| formula | case | functional | remark | highest overall climb for the wall to pass the defect (easier direction) [eV] | highest overall climb for the wall to pass the defect (harder direction) [eV] |
|---|---|---|---|---|---|
| Gd_Hf–V_O pair at the 180° domain wall lying in the (100) plane of the polar o-phase (Pca2₁) of Hf$_{0.5}$Zr$_{0.5}$O$_{2}$ | with the tetragonal pattern reversed and the polar layers in register, cations ordered in planes that alternate along c, charge +1, defect at (0, 0, 0) and (0.25, -0.25, 0.25) of the non-polar parent's cell, 3-fold O site, one defect per 51 Å² of wall, wall moving with oxygen crossing the cation plane | PBEsol on r2SCAN+rVV10 geometries | not checked against measurements; the wall slides freely from some places; a well on the path isn't counted; uncorrected for its images' field, which can attract the wall | 1.362 | 1.383 |